We ran r2SCAN+U+rVV10 shifted to the HSE06 gap on monoclinic PdNiI4 (#12) and found that its refractive index in the long-wavelength limit is 2.96, its electronic dielectric constant is 8.92, its n at 589 nm is 2.70, its long-wavelength birefringence is 0.956, its birefringence at 589 nm is 1.750 and its direct optical absorption onset E_onset at 1 μm⁻¹ is 1.03 eV. We ran r2SCAN on Ga5Yb3O12 garnet (at 600 K) and found that its frequency at which the normalised accumulated lattice thermal conductivity reaches 50% is 45 cm-1 and its frequency at which the normalised accumulated lattice thermal conductivity reaches 90% is 92 cm-1. We ran r2SCAN+U on AgNi2IrO6 (R3) (remark: elastically unstable) and found that its elastic tensor component C15 is -29.5 GPa. When tetragonal MgSr2Ba (#99) is calculated with r2SCAN, the electronic DOS g(EF) is 0.82 per eV per atom and the unrenormalised electronic heat capacity coefficient is 7.72 mJ/(mol K²). We ran r2SCAN+rVV10 with HSE06 band edges on orthorhombic NiGe(101)/cubic Bi2Sn2O7(110) (remark: this method failed a lab check: a barrier's change between two metals on one substrate) and found that its n-SBH is 1.12 eV. When monoclinic NpAgLi2Se4 (#10) is calculated with r2SCAN, the normalized first moment of the occupied Se 4p projected density of states about EF is -2.36 eV. When cubic C(110)/rhombohedral B6P(10-11) is calculated with r2SCAN+rVV10 with HSE06 band edges (remark: this method missed its lab check), the band offset VBM(C) − VBM(B6P) is 0.74 eV. We ran r2SCAN with spin–orbit coupling on orthorhombic MgBa4Si2N6 (#70) and found that its intrinsic electrical conductivity in the a direction divided by the relaxation time at 900 K is 0.00013 ×10¹⁸ per Ω m s, its intrinsic b-axis conductivity normalised by the relaxation time τ at 900 K is 7.6e-05 ×10¹⁸ per Ω m s and its intrinsic c-axis conductivity normalised by the relaxation time τ at 900 K is 8.1e-05 ×10¹⁸ per Ω m s. When antisite Hf on the Sr sublattice in K2NiF4-type HfSr2O4 is calculated with r2SCAN with HSE06 band edges (remark: further charges may be stable; The perfect crystal gains by a distortion that a defect or a carrier set off in another calculation, so it is probably unstable at 0 K, and these numbers are for the undistorted form; From another starting structure this defect rearranged the whole cell, so a lower form exists, its energies are upper limits, and its levels may be wrong), the no. of unpaired e⁻ (charge +2) is 0.00, the no. of unpaired e⁻ (charge +1) is 1 and the no. of unpaired e⁻ (charge 0) is 0.00. We ran r2SCAN on rhombohedral NpRb4O6 (#167) and found that its electron DOS effective mass is 21 m_e, its electron effective density of states (Nc) at 300 K is 2.5e+21 cm^-3, its energy difference from the first conduction band to the next with the same spin is 0.98 eV, its mh is 33 m_e, its valence-band density-of-states effective mass is 20 m_e and its valence band effective density of states Nv at 300 K is 2.3e+21 cm^-3. We ran r2SCAN with spin–orbit coupling on holes in monoclinic GaC4N2H4Cl3 (#15) and found that its peak thermoelectric power factor per relaxation time at 300 K is 14 ×10¹⁰ W/(m K² s), its peak thermoelectric power factor per relaxation time at 600 K is 15 ×10¹⁰ W/(m K² s) and its peak thermoelectric power factor per relaxation time at 900 K is 14 ×10¹⁰ W/(m K² s). When cubic Zn4Ir4Sr3 (#217) is calculated with r2SCAN, the electric field gradient (EFG) Vzz at iridium nuclei is -24.0 ×10²¹ V/m² and the EFG asymmetry parameter η at the Ir site is 0.00.